Calculated properties

- Ru3ZnAl4 in Pmmm: TM density of states within about 0.2 eV of the Fermi level 0.327 states/eV per atom
- Pd2Tl3 in P-3m1: HSE12s density of states within about 0.2 eV of the Fermi level 0.257 states/eV per atom
- Ca3Cd2 in P-3m1, on the lattice of Ca3Ag2: DFT (LDA) density of states within about 0.2 eV of the Fermi level 0.666 states/eV per atom
- LaRh2In2B in P4/mmm, on the lattice of LaCo2In2B: DFT-HSE06 density of states within about 0.2 eV of the Fermi level 0.492 states/eV per atom
- La4O in Pm-3m, -1.6% biaxial strain in the (110) plane: DFT-r2SCAN density of states within about 0.2 eV of the Fermi level 1.049 states/eV per atom, energy relative to the unstrained cell 4.863 meV/atom, mean in-plane stress, positive in tension -1.680 GPa
- Mg3Rh2PdIn3 in P-62m: DFT (LDA) density of states within about 0.2 eV of the Fermi level 0.440 states/eV per atom
- Zr3BC3 in P4/mmm: WC density of states within about 0.2 eV of the Fermi level 0.234 states/eV per atom
- PdAl4Si in P4/mmm: DFT-r2SCAN density of states within about 0.2 eV of the Fermi level 0.296 states/eV per atom
- VRuIrPt in Pmmm: PBEsol+SOC density of states within about 0.2 eV of the Fermi level 0.561 states/eV per atom
- Rb2AuBr3Cl in Amm2: DFT-PBEsol density of states within about 0.2 eV of the Fermi level 0.425 states/eV per atom, shear modulus (Hill average) 6.38 GPa, Young's modulus (Hill average) 16.13 GPa, Poisson's ratio (Hill average) 0.263, longitudinal speed of sound in a polycrystal 2.140 km/s, transverse speed of sound in a polycrystal 1.213 km/s
- orthorhombic WP, +3% biaxial strain in the (001) plane: SCAN density of states within about 0.2 eV of the Fermi level 0.422 states/eV per atom
- LiO8 in Cm, +3% shear strain between [010] and [100]: MN15-L density of states within about 0.2 eV of the Fermi level 0.258 states/eV per atom
- LaMnGa in P4/nmm: DFT-PBEsol (remark: not the ground state) density of states within about 0.2 eV of the Fermi level 0.919 states/eV per atom, spin polarisation near the Fermi level -40.76 %, shear modulus (Hill average) 20.46 GPa, Young's modulus (Hill average) 55.25 GPa, elastic constant C11 103.8 GPa, elastic constant C12 40.21 GPa
- V3S5Se in P3m1: PBEsol+SOC density of states within about 0.2 eV of the Fermi level 0.581 states/eV per atom, largest spin moment on one atom 0.701 μB, largest orbital moment on one atom, in size 0.015 μB
- AuInSb in P3m1: DFT (LDA) density of states within about 0.2 eV of the Fermi level 0.497 states/eV per atom, mean Fermi velocity 10.30 10⁵ m/s
- NiAu2CuSn2 in Immm, +2.25% uniaxial strain along [001]: DFT-PBEsol density of states within about 0.2 eV of the Fermi level 0.425 states/eV per atom, energy relative to the unstrained cell 3.289 meV/atom, uniaxial stress, positive in tension 2.760 GPa